At the DFT (PBEsol) level, neutral v_C (site 2 of 3) in C1 Ge1 Si2 [P1, No. 1] (vs. pure elements, 36 atoms/cell) shows an E_f of 1.39 eV.
According to DFT (PBE), neutral v_Nb in Cl2 Nb1 S2 [C2/m, No. 12] (vs. pure elements, 30 atoms/cell) (remark: doubtful: it includes the strain energy of another functional's geometry) has an E_f of 5.55 eV.
According to PET-OMat-S (machine-learned potential), neutral v_Cu (next to 4 As and 6 Cu) in As2 Cu4 Sr1 [R-3m, No. 166] (vs. pure elements, 28 atoms/cell) has an E_f of 0.09 eV.
At the DFT-LDA level, Cl_Se in Pd1 Se1 Te1 [P3m1, No. 156] (1 out of 9) shows a ΔE_sub of -0.28 eV.
At the DFT (PBEsol) level, neutral v_Al in alpha-Al2O3 [R-3c, No. 167] (supercell of 40 atoms) shows a total magnetic moment per cell of 2.999 μB and a maximum spin magnetic moment on a single atom of 0.363 μB.
At the DFT (PBEsol) level, a neutral S-on-Si antisite in tetragonal SiS2 [I-42d] (24-atom cell, Si-rich) shows an E_f of 5.06 eV.
According to PET-MAD-S 1.6 (machine-learned potential), Al5P3As2 [Imm2] has a bulk modulus B of 74 GPa.
At the PET-MAD-S 1.6 (machine-learned potential) level, the (111) surface of Ru [Fm-3m] (8.8 Å film) shows an E_surf of 2.32 J/m2.
According to r2SCAN meta-GGA, Ti_Ca in hR6-CaSi2 (1 out of 8) (remark: doubtful: the cell isn't fully relaxed) has a density of states within about 0.4 eV of the Fermi energy of 0.196 states/eV per atom, a spin polarisation near the Fermi level of 26.34 %, a total magnetic moment per cell of 1.758 μB and a maximum spin magnetic moment on a single atom of 1.322 μB.
According to DFT-LDA, a nanosheet of Cu1 O2 Sn1 [P4mm, No. 99] (1 ML) has a heat of formation of -0.93 eV per atom.
At the r2SCAN meta-GGA level, Al2Ga4P2As3Sb [Cm] shows a heat of formation of -0.45 eV per atom.
At the DFT-LDA level, neutral v_S (site 2 of 3) in S3 Se1 Sn1 Zr1 [P3m1, No. 156] (vs. pure elements, 24 atoms/cell) (remark: doubtful: it includes the strain energy of another functional's geometry) shows an E_f of 1.81 eV.
According to r2SCAN meta-GGA, the (11-20) surface of O3-type NaCrS2 [R-3m] (7.1 Å film) has a maximum spin magnetic moment on a single atom of 2.842 μB.
At the PBE+D3(BJ) level, a nanosheet of Ga2 S1 Se1 [P-3m1, No. 164] (1 ML) (remark: doubtful) shows a conduction band minimum below the vacuum level of 3.66 eV.
According to DFT (PBE), Al1 As1 In1 Sb1 [R3m, No. 160] has a unit-cell parameter a of 4.394 angstrom, a c lattice constant of 21.42 angstrom, a density of 4.707 g/cm3, a mean nearest-neighbor separation of 2.585 angstrom and an average bond length from Al to its 4 closest atoms of 2.639 angstrom.
According to PBE+D3(BJ), neutral v_W in Mo1 S4 W1 [P-3m1, No. 164] (vs. pure elements, 48 atoms/cell) has an E_f of 6.43 eV.